Computed values

Formula	Symmetry	Method	Remark	Result	lab value
sphalerite ZnTe	-	PBE	-	computed minimum direct band gap 1.340 eV	band gap 2.26 eV (bulk)
YGaN2	P-4m2	PBE	without LO-TO splitting	top zone-centre optical mode 583 cm-1	-
V	Im-3m	LDA	-	DOS near EF (about ±0.4 eV) 1.511 states/eV per atom	-
ordered Sc0.5In0.5N	I-42d	r2SCAN	-	reciprocal of the direction-averaged inverse hole effective mass 1.691 mₑ	-